compound	symmetry	system	method	true stress in tension at 15% strain [GPa]	true stress in tension at 17.5% strain [GPa]	true stress in tension at 20% strain [GPa]	true stress in tension at 22.5% strain [GPa]	true stress in tension at 25% strain [GPa]
Ge	#227	ordered alloy formed by replacing 1 out of every 16 Ge atoms with Be, charge-neutral Ge15Be cell with R3m symmetry, under [111] uniaxial tensile stress, remaining stresses zero	RPBE	11.0	11.8	12.1	12.0	5.12